{"compound": "the reaction CH2N* → CH2* + N* on Al-terminated γ-TiAl(110)", "method": "harmonic transition-state theory on rev-vdW-DF2", "remark": "this method missed its lab check on barriers", "log10 of the forward rate constant in s⁻¹ at 200 °C": 0.6, "log10 of the forward rate constant in s⁻¹ at 300 °C": 2.8, "log10 of the forward rate constant in s⁻¹ at 400 °C": 4.3, "300 °C reverse rate constant per site at unit coverages, log10(k/s⁻¹)": -7.2}
{"compound": "dissociation of Ta(NH3)I4* into Ta(NH2)I4* and H* on N-terminated ε-TaN(10-11)", "method": "harmonic transition-state theory on r2SCAN+rVV10//rev-vdW-DF2", "remark": "the same calculation in rev-vdW-DF2 missed its lab check on barriers; only an estimate, as no saddle converged; further bonds break past the saddle", "log10 of the forward rate constant in s⁻¹ at 200 °C": 5.9, "log10 of the forward rate constant in s⁻¹ at 300 °C": 7.1, "log10 of the forward rate constant in s⁻¹ at 400 °C": 8.0, "300 °C reverse rate constant per site at unit coverages, log10(k/s⁻¹)": -5.5}
{"compound": "dissociation step *CH3C(O)NC → *CH3CO + *CN on the (111) facet of Cu", "method": "harmonic transition-state theory on r2SCAN+rVV10//rev-vdW-DF2", "remark": "the same calculation in rev-vdW-DF2 missed its lab check on barriers", "log10 of the forward rate constant in s⁻¹ at 200 °C": 0.9, "log10 of the forward rate constant in s⁻¹ at 300 °C": 3.0, "log10 of the forward rate constant in s⁻¹ at 400 °C": 4.5, "300 °C reverse rate constant per site at unit coverages, log10(k/s⁻¹)": 4.3}
{"compound": "reaction Rh(EtCp)(CO)2* + O* → Rh(EtCp)(CO)* + CO2* on Rh(111)", "method": "harmonic transition-state theory on optB88-vdW//rev-vdW-DF2", "remark": "the same calculation in rev-vdW-DF2 missed its lab check on barriers", "log10 of the forward rate coefficient in s⁻¹ per surface site at 200 °C, for unit coverages of the reactants": -1.0, "log10 of the forward rate coefficient in s⁻¹ per surface site at 300 °C, for unit coverages of the reactants": 1.4, "log10 of the forward rate coefficient in s⁻¹ per surface site at 400 °C, for unit coverages of the reactants": 3.1, "300 °C reverse rate constant per site at unit coverages, log10(k/s⁻¹)": 2.3}
{"compound": "the reaction CH3O* → HCHO* + H* on Ni/Si-terminated NiSi(010) (axes b < a < c)", "method": "harmonic transition-state theory on rev-vdW-DF2", "remark": "this method missed its lab check on barriers", "log10 of the forward rate constant in s⁻¹ at 200 °C": 0.8, "log10 of the forward rate constant in s⁻¹ at 300 °C": 2.6, "log10 of the forward rate constant in s⁻¹ at 400 °C": 4.0, "300 °C reverse rate constant per site at unit coverages, log10(k/s⁻¹)": 0.4}
{"compound": "surface reaction CH3C(C)CHC(CH3)CHO(ads) + O(ads) → CH3C(C)CHC(CH3)CO(ads) + OH(ads) on Ru(0001)", "method": "harmonic transition-state theory on optB88-vdW//rev-vdW-DF2", "remark": "the same calculation in rev-vdW-DF2 missed its lab check on barriers; a lower path, on which other bonds change too, may exist", "log10 of the forward rate coefficient in s⁻¹ per surface site at 200 °C, for unit coverages of the reactants": -2.9, "log10 of the forward rate coefficient in s⁻¹ per surface site at 300 °C, for unit coverages of the reactants": -0.1, "log10 of the forward rate coefficient in s⁻¹ per surface site at 400 °C, for unit coverages of the reactants": 1.9, "300 °C reverse rate constant per site at unit coverages, log10(k/s⁻¹)": 0.1}
{"compound": "SiClI2(a) → SiI2(a) + Cl(a) on the Si-terminated (112) face of the tetragonal polymorph of MoSi2", "method": "harmonic transition-state theory on rev-vdW-DF2", "remark": "this method missed its lab check on barriers; the saddle is mainly another motion than the bond's breaking", "log10 of the forward rate constant in s⁻¹ at 200 °C": 10.1, "log10 of the forward rate constant in s⁻¹ at 300 °C": 10.5, "log10 of the forward rate constant in s⁻¹ at 400 °C": 10.7}
{"compound": "surface reaction HCN_ads → CN_ads + H_ads on RhAl(110), Al/Rh termination", "method": "harmonic transition-state theory on rev-vdW-DF2", "remark": "this method missed its lab check on barriers", "log10 of the forward rate constant in s⁻¹ at 200 °C": 6.5, "log10 of the forward rate constant in s⁻¹ at 300 °C": 7.9, "log10 of the forward rate constant in s⁻¹ at 400 °C": 8.9, "300 °C reverse rate constant per site at unit coverages, log10(k/s⁻¹)": 4.8, "log10 of the reactive sticking probability at 300 °C": 0.0}
{"compound": "CH2NH* dissociation to CH2* + NH* on Al3Ta(110)-Al", "method": "harmonic transition-state theory on rev-vdW-DF2", "remark": "this method missed its lab check on barriers", "log10 of the forward rate constant in s⁻¹ at 200 °C": 4.9, "log10 of the forward rate constant in s⁻¹ at 300 °C": 6.5, "log10 of the forward rate constant in s⁻¹ at 400 °C": 7.6, "300 °C reverse rate constant per site at unit coverages, log10(k/s⁻¹)": -2.4, "log10 of the reactive sticking probability at 300 °C": 0.0}
{"compound": "the reaction cyclo[CH(SiH)CHCHCHCH]* → (Cp)* + SiH* on Si-terminated Mo3Si(110)", "method": "harmonic transition-state theory on optB88-vdW//rev-vdW-DF2", "remark": "the same calculation in rev-vdW-DF2 missed its lab check on barriers", "log10 of the forward rate constant in s⁻¹ at 200 °C": 7.6, "log10 of the forward rate constant in s⁻¹ at 300 °C": 8.4, "log10 of the forward rate constant in s⁻¹ at 400 °C": 9.1, "300 °C reverse rate constant per site at unit coverages, log10(k/s⁻¹)": 6.9}
{"compound": "the reaction HCl* → Cl* + H* on Ir(111) precovered with 5.8 O per nm²", "system": "1.03 nm² cell", "method": "harmonic transition-state theory on optB88-vdW//rev-vdW-DF2", "remark": "the same calculation in rev-vdW-DF2 missed its lab check on clean surfaces' barriers; an adsorbed state may be short-lived", "log10 of the forward rate constant in s⁻¹ at 200 °C": 11.0, "log10 of the forward rate constant in s⁻¹ at 300 °C": 11.3, "log10 of the forward rate constant in s⁻¹ at 400 °C": 11.5}
{"compound": "reaction AlH* → Al* + H* on the Al/Sc-terminated Al3Sc(111) surface", "method": "harmonic transition-state theory on optB88-vdW//rev-vdW-DF2", "remark": "the same calculation in rev-vdW-DF2 missed its lab check on barriers", "log10 of the forward rate constant in s⁻¹ at 200 °C": 9.4, "log10 of the forward rate constant in s⁻¹ at 300 °C": 10.0, "log10 of the forward rate constant in s⁻¹ at 400 °C": 10.5, "300 °C reverse rate constant per site at unit coverages, log10(k/s⁻¹)": 8.2}
{"compound": "H2* → 2 H* on C-precovered Mo(321) (7.2 C/nm²)", "system": "slab area 1.11 × 10⁻¹⁴ cm² per cell", "method": "harmonic transition-state theory on optB88-vdW//rev-vdW-DF2", "remark": "the same calculation in rev-vdW-DF2 missed its lab check on clean surfaces' barriers; the surface itself rearranges", "log10 of the forward rate constant in s⁻¹ at 200 °C": 12.6, "log10 of the forward rate constant in s⁻¹ at 300 °C": 12.6, "log10 of the forward rate constant in s⁻¹ at 400 °C": 12.6, "300 °C reverse rate constant per site at unit coverages, log10(k/s⁻¹)": 6.8, "log10 of the reactive uptake coefficient at 300 °C, excluding site blocking by the layer": 0.0}
{"compound": "scission of CH3CH(CH2)NCHCNC(CH2)CH3* into CH3CH(CH2)NCHCNC(CH2)CH2* and H* on the (100) face of the δ phase of Ni2Si terminated by Ni (axes b < a < c)", "method": "harmonic transition-state theory on r2SCAN+rVV10//rev-vdW-DF2", "remark": "the same calculation in rev-vdW-DF2 missed its lab check on barriers", "log10 of the forward rate constant in s⁻¹ at 200 °C": 4.1, "log10 of the forward rate constant in s⁻¹ at 300 °C": 5.5, "log10 of the forward rate constant in s⁻¹ at 400 °C": 6.6, "300 °C reverse rate constant per site at unit coverages, log10(k/s⁻¹)": 7.4}
{"compound": "the reaction CH3CHCH* → CH2CHCH* + H* on Si-terminated TaSi2(10-12)", "method": "harmonic transition-state theory on optB88-vdW//rev-vdW-DF2", "remark": "the same calculation in rev-vdW-DF2 missed its lab check on barriers", "log10 of the forward rate constant in s⁻¹ at 200 °C": -1.0, "log10 of the forward rate constant in s⁻¹ at 300 °C": 1.3, "log10 of the forward rate constant in s⁻¹ at 400 °C": 2.9, "300 °C reverse rate constant per site at unit coverages, log10(k/s⁻¹)": 2.3}
{"compound": "the reaction N(CH3)3* → CH3N(CH2)CH3* + H* on Al-terminated θ-CuAl2(001)", "method": "harmonic transition-state theory on RPBE//rev-vdW-DF2", "log10 of the forward rate constant in s⁻¹ at 200 °C": -2.3, "log10 of the forward rate constant in s⁻¹ at 300 °C": 0.3, "log10 of the forward rate constant in s⁻¹ at 400 °C": 2.1, "300 °C reverse rate constant per site at unit coverages, log10(k/s⁻¹)": 1.9, "log10 of the reactive sticking probability at 300 °C": -15.4}
{"compound": "bond scission of adsorbed CHNH that gives CH* and NH* on Si-terminated WSi2(112) with the tetragonal crystal structure", "method": "harmonic transition-state theory on optB88-vdW//rev-vdW-DF2", "remark": "the same calculation in rev-vdW-DF2 missed its lab check on barriers; the surface itself rearranges", "log10 of the forward rate constant in s⁻¹ at 200 °C": 4.4, "log10 of the forward rate constant in s⁻¹ at 300 °C": 5.8, "log10 of the forward rate constant in s⁻¹ at 400 °C": 6.9, "300 °C reverse rate constant per site at unit coverages, log10(k/s⁻¹)": -4.7}
{"compound": "the reaction SiCl2CH3* → SiClCH3* + Cl* on Si-terminated IrSi(011) (axes b < a < c)", "method": "harmonic transition-state theory on optB88-vdW//rev-vdW-DF2", "remark": "the same calculation in rev-vdW-DF2 missed its lab check on barriers", "log10 of the forward rate constant in s⁻¹ at 200 °C": 12.5, "log10 of the forward rate constant in s⁻¹ at 300 °C": 12.5, "log10 of the forward rate constant in s⁻¹ at 400 °C": 12.5, "300 °C reverse rate constant per site at unit coverages, log10(k/s⁻¹)": 7.6}
{"compound": "reaction SiOH* → OH* + Si* on Ru/Si-terminated CsCl-type RuSi(110)", "method": "harmonic transition-state theory on rev-vdW-DF2", "remark": "this method missed its lab check on barriers; no saddle was found on the path", "log10 of the forward rate constant in s⁻¹ at 200 °C": -0.3, "log10 of the forward rate constant in s⁻¹ at 300 °C": 2.1, "log10 of the forward rate constant in s⁻¹ at 400 °C": 3.8, "300 °C reverse rate constant per site at unit coverages, log10(k/s⁻¹)": 11.2}
{"compound": "elementary step CH2NCH2* → CH2NCH* + H* on β-Mo2N(001) (Mo/N termination)", "method": "harmonic transition-state theory on r2SCAN+rVV10//rev-vdW-DF2", "remark": "the same calculation in rev-vdW-DF2 missed its lab check on barriers; the program warned about an electronic state", "log10 of the forward rate constant in s⁻¹ at 200 °C": 9.1, "log10 of the forward rate constant in s⁻¹ at 300 °C": 9.8, "log10 of the forward rate constant in s⁻¹ at 400 °C": 10.3, "300 °C reverse rate constant per site at unit coverages, log10(k/s⁻¹)": 7.1}
{"compound": "surface reaction CH3CHCH2_ads → CH2CHCH2_ads + H_ads on CoAl(110), Al/Co termination", "method": "harmonic transition-state theory on RPBE//rev-vdW-DF2", "log10 of the forward rate constant in s⁻¹ at 200 °C": 7.5, "log10 of the forward rate constant in s⁻¹ at 300 °C": 8.5, "log10 of the forward rate constant in s⁻¹ at 400 °C": 9.2, "300 °C reverse rate constant per site at unit coverages, log10(k/s⁻¹)": 6.3, "log10 of the reactive sticking probability at 300 °C": -5.6}
{"compound": "reaction Ru(Me-amd)2(CO)* → Ru(Me-amd)2* + CO* on Al-terminated RuAl(100)", "system": "Me-amd: N,N'-dimethylacetamidinate", "method": "harmonic transition-state theory on rev-vdW-DF2", "remark": "this method missed its lab check on barriers", "log10 of the forward rate constant in s⁻¹ at 200 °C": -5.0, "log10 of the forward rate constant in s⁻¹ at 300 °C": -1.8, "log10 of the forward rate constant in s⁻¹ at 400 °C": 0.5, "300 °C reverse rate constant per site at unit coverages, log10(k/s⁻¹)": 10.3}
{"compound": "F atom transfer from adsorbed SiClF2 to the Si-terminated CoSi2(111) surface, leaving SiClF*", "method": "harmonic transition-state theory on RPBE//rev-vdW-DF2", "log10 of the forward rate constant in s⁻¹ at 200 °C": 6.4, "log10 of the forward rate constant in s⁻¹ at 300 °C": 7.5, "log10 of the forward rate constant in s⁻¹ at 400 °C": 8.3, "300 °C reverse rate constant per site at unit coverages, log10(k/s⁻¹)": 10.7}
{"compound": "Al(C2H5)3F* dissociation to Al(C2H5)2F* + C2H5* on Al3Ti(110)-Al", "method": "harmonic transition-state theory on r2SCAN+rVV10//rev-vdW-DF2", "remark": "the same calculation in rev-vdW-DF2 missed its lab check on barriers", "log10 of the forward rate constant in s⁻¹ at 200 °C": 7.5, "log10 of the forward rate constant in s⁻¹ at 300 °C": 8.3, "log10 of the forward rate constant in s⁻¹ at 400 °C": 8.8, "300 °C reverse rate constant per site at unit coverages, log10(k/s⁻¹)": 6.3}